ZrSi5N8 in R-3m, no. 166 by GFN1-xTB (tight binding) (remark: without LO-TO splitting) → maximum zone-center phonon frequency (no LO-TO splitting) 757 1/cm
Mo2CoPtSi2 in R-3m, no. 166 by DFT (PBEsol) → volume 15.7 A^3/atom